| formula | case | method | remark | electric quadrupole coupling constant C_Q of the O-17 nucleus [MHz] | electric field gradient asymmetry parameter |
|---|---|---|---|---|---|
| low-density a-InGaZnO<sub>4</sub> model with ρ = 5.24 g·cm⁻³ | O atom (bonded to 2 In, 1 Ga and 1 Zn; 2.53 Å from the defect) at an O vacancy holding two H (charge 0; as two H on metals; the missing O was bonded to 2 In and 2 Zn; nearest metals Zn at 2.1 Å, In at 2.2 Å, Zn at 2.6 Å, In at 3.2 Å and Ga at 3.4 Å) | DFT (r2SCAN) | such values missed their lab check; a learned potential made the glass; includes a lasting rearrangement of the glass | 0.90 | 0.65 |